Computed values

Crystal, Symmetry, Case, Theory, Remark, Result
ordered Fe3Ga0.5Al0.5, P4/mmm, "Pb atom occupying an Al lattice site (Pb_{Al}), on 1 of 4 sublattice sites", r²SCAN-L, -, density of states within about 0.4 eV of the Fermi energy 0.504 states/eV per atom; spin polarisation near the Fermi level -45.51 %; total magnetic moment per cell 56.02 Bohr magnetons; largest local spin magnetic moment μ_spin 2.436 Bohr magnetons
ScZrRuAg, P4mm, "neutral Sc-on-Zr antisite, 32-atom cell", r²SCAN, -, density of states within about 0.4 eV of the Fermi energy 0.709 states/eV per atom
Y2CuSe, R-3m, -, r²SCAN, -, density of states within about 0.4 eV of the Fermi energy 0.696 states/eV per atom
Ga4Al4N7As, Cm, "neutral Ga-site vacancy (V_{Ga}) (site 1 of 4), 32 atoms/cell", LDA, "doubtful: a missing or small moment may come from starting with too little spin, or none", density of states within about 0.4 eV of the Fermi energy 0.159 states/eV per atom
BaNi3Zn2, P6/mmm, "Ga atom occupying a Zn lattice site (Ga_{Zn}), 8.33% Ga-doped", LDA, -, density of states within about 0.4 eV of the Fermi energy 0.505 states/eV per atom
La3Rh2AgIn3, P31m, -, r²SCAN, -, density of states within about 0.4 eV of the Fermi energy 0.660 states/eV per atom
NbMoSn4, I4/mcm, "Al substituting for Sn, 12.5% Al", OFR2, -, density of states within about 0.4 eV of the Fermi energy 0.608 states/eV per atom
CaAu6Si2, P4/mmm, "neutral Si-on-Au antisite (Si_{Au}) (8-fold site), 36 atoms/cell", MS1, -, density of states within about 0.4 eV of the Fermi energy 0.303 states/eV per atom
YRu6P4, P-6m2, -, HSE06, -, density of states within about 0.4 eV of the Fermi energy 0.311 states/eV per atom
HfFeGe, P4/nmm, -, PBEsol, "doubtful: the average over energy may be far from the value at the Fermi level itself, and can even change the other way", density of states within about 0.4 eV of the Fermi energy 0.819 states/eV per atom
BaLaTi2O6, P4/mmm, "neutral N interstitial (N_{i}), 30 atoms/cell", HISS, -, density of states within about 0.4 eV of the Fermi energy 0.166 states/eV per atom
SrPtCu4, P-6m2, "Ca atom occupying a Sr lattice site (Ca_{Sr}), on 1 of 6 sublattice sites", LDA, -, density of states within about 0.4 eV of the Fermi energy 0.286 states/eV per atom
NbMoAg2Al4, Pmm2, -, r²SCAN+SOC, -, density of states within about 0.4 eV of the Fermi energy 0.634 states/eV per atom
TaSn2S3Se3, P3m1, -, rMS-RPBEl, -, density of states within about 0.4 eV of the Fermi energy 0.227 states/eV per atom
ordered Ta0.8Nb0.2Ir, P4/mmm, -, r²SCAN+SOC, -, density of states within about 0.4 eV of the Fermi energy 0.772 states/eV per atom
CeTe2, P4/nmm, -, HSE06, "doubtful: the run may have ended in a false, metastable or unconverged electronic or spin state", density of states within about 0.4 eV of the Fermi energy 0.875 states/eV per atom; spin polarisation near the Fermi level 87.28 %
FeAuZn, P4/nmm, "Mo atom occupying a Fe lattice site (Mo_{Fe}), on 1 of 8 sublattice sites", r²SCAN, -, density of states within about 0.4 eV of the Fermi energy 0.514 states/eV per atom; spin polarisation near the Fermi level -28.13 %; largest local spin magnetic moment μ_spin 2.937 Bohr magnetons
Ba3Sn8Bi, P3m1, "Pb atom occupying a Sn lattice site (Pb_{Sn}) (next to 6 Sn), 4.17% Pb-doped", r²SCAN, -, density of states within about 0.4 eV of the Fermi energy 0.417 states/eV per atom
Ta2Se, P4/nmm, "Pb substituting for Ta (13-fold site), 1 in 16", r²SCAN+rVV10+SOC, -, density of states within about 0.4 eV of the Fermi energy 0.456 states/eV per atom
SnSi4C3Ge2, P3m1, -, PBEsol, -, density of states within about 0.4 eV of the Fermi energy 0.184 states/eV per atom
NbCrMo4, P2/m, -, N12, -, density of states within about 0.4 eV of the Fermi energy 0.654 states/eV per atom
Sc2Co3Al, P63/mmc, -, PBEsol, -, density of states within about 0.4 eV of the Fermi energy 1.178 states/eV per atom; polycrystalline shear modulus in the Voigt-Reuss-Hill approximation 57.86 GPa; E_VRH 153.8 GPa; C11 262.2 GPa; C12 90.31 GPa; C13 100.0 GPa
ScCu5, F-43m, -, MS2, -, density of states within about 0.4 eV of the Fermi energy 0.532 states/eV per atom
CdCuBi4S8, C2/m, -, r²SCAN, -, density of states within about 0.4 eV of the Fermi energy 0.270 states/eV per atom